First-principles data

1. PrZn2Ga2 (I4/mmm, no. 139): DFT-r2SCAN ρ 7.20 g/cc, formation energy with respect to competing phases -37 meV atom⁻¹, total density of states (TDOS) at E_F 0.25 per eV per atom